DFT results

(100)-oriented TiNiGe half-Heusler surface, without spin polarization; r²SCAN; surface energy 2.4 J/m²
(10-10)-oriented TiWRe2 surface (R-3m); r²SCAN; surface energy 3.6 J/m²
PbGeTeS (R3m); r2SCAN+rVV10; energy of formation -0.3 eV per atom
BaPt2Ag (R-3m); r²SCAN; net moment 0.0 μB per atom
GeO2 (Pa-3), (221) surface; r²SCAN; surface energy 1.1 J/m²
Heusler Cu2HfAl; PBEsol; density 9.56 g/cm³; energy above competing phases 6 meV/atom; states at Fermi level 0.30 per eV per atom
ordered Sn0.5Ge0.5O2 (Cmmm), temperature: 300, grain: 20, mass of: Ge, mass: 118.7; Boltzmann equation in r2SCAN, with Ge's mass set to 118.7; mean lattice thermal conductivity in grains of 20 nm at 300 K by the Boltzmann equation in r2SCAN, with one element's mass changed 9.95 W/(m K)
TaAsO5 (P-1), temperature: 300; Boltzmann equation in PET-MAD, on a structure that the potential relaxed and DFT didn't; share of the lattice thermal conductivity that is tunnelling between modes at 300 K by the Boltzmann equation in a learned potential 2.00 %; share of the heat-carrying phonons' scattering that is by four-phonon collisions at 300 K by the Boltzmann equation in a learned potential 3.0 %; free path beyond which half of the heat is carried at 300 K by the Boltzmann equation in a learned potential 67.1 nm; lattice thermal conductivity along a at 300 K by the Boltzmann equation in a learned potential 11.31 W/(m K); lattice thermal conductivity along b at 300 K by the Boltzmann equation in a learned potential 12.57 W/(m K); lattice thermal conductivity along c at 300 K by the Boltzmann equation in a learned potential 18.64 W/(m K)
ordered Hf0.25Zr0.5Ti0.25N (P4/mmm); r²SCAN; volume 11 Å³ per atom
AgBi4Rh7SnSe11 (R3); r2SCAN+rVV10; net moment 0.0 μB per atom
Ag3Sn5P6 (I-43m), temperature: 300; Boltzmann equation in r2SCAN+rVV10; mean width of the phonons, as a share of their frequency, at 300 K by the Boltzmann equation in r2SCAN 4.52 %
MgCdZnAs2 (P3m1); HSE06; computed least direct gap 0.91 eV
Ce2Lu10Pt3Al2Sn7O42 (P-3m1); r²SCAN; net moment 0.0 μB per atom
Li2BeGe (F-43m), temperature: 300; r2SCAN+rVV10; lattice thermal conductivity in its best direction at 300 K by the Boltzmann equation in r2SCAN 7.45 W/(m K); mean lattice thermal conductivity with one isotope of each element at 300 K by the Boltzmann equation in r2SCAN 7.77 W/(m K); share of the heat-carrying phonons' scattering that is by four-phonon collisions at 300 K by the Boltzmann equation in r2SCAN 6.1 %; free path beyond which half of the heat is carried at 300 K by the Boltzmann equation in r2SCAN 34.0 nm; lattice thermal conductivity along a at 300 K by the Boltzmann equation in r2SCAN 7.45 W/(m K); lattice thermal conductivity along b at 300 K by the Boltzmann equation in r2SCAN 7.45 W/(m K)
Li2NbVS4 (Pmma); r2SCAN+rVV10 with independent particles and HSE06's gap, at long wavelengths; long-wave birefringence by independent particles 0.853; long-wave refractive index by independent particles 3.41
BaSn7S8 (Cm); r²SCAN; energy of formation -0.7 eV per atom
ZrRuTe (F-43m), (110) surface; r2SCAN+rVV10; surface energy 1.6 J/m²
Sr3MgGe2O8 (C2/c); r²SCAN; net moment 0.0 μB per atom
LaTe3 (Cmcm); vdW-DF3-opt2; density 6.79 g/cm³; energy above competing phases -11 meV/atom; states at Fermi level 0.25 per eV per atom [experiment: density = 6.88 g/cm³ (orthorhombic (pseudotetragonal))]
Ca3Al2Ge3O12 garnet; r²SCAN; electrons' distance to the next band at their edge 1.96 eV; holes' least distance to the next band, among the states near their edge 0.00 eV; hole mass in the lightest direction 7.48 mₑ; hole mass in the heaviest direction 7.48 mₑ; distance from the holes' edge to the other spin's 0.00 eV; holes' distance to the next band at their edge 0.00 eV
CuSi2BS6 (I-42d); r2SCAN+rVV10; bulk modulus 64 GPa
ordered CaHf0.25Ti0.75SiO5 (P-1); PBE0; computed band gap with spin-orbit coupling 5.72 eV; energy above competing phases 4 meV/atom
(112)-oriented Zr4Ni4GaGe2As surface (I-42m), without spin polarization; r²SCAN (remark: may be polar); surface energy 2.0 J/m²
Cu6SnO8 (Fm-3m); r2SCAN+U; volume 13 Å³ per atom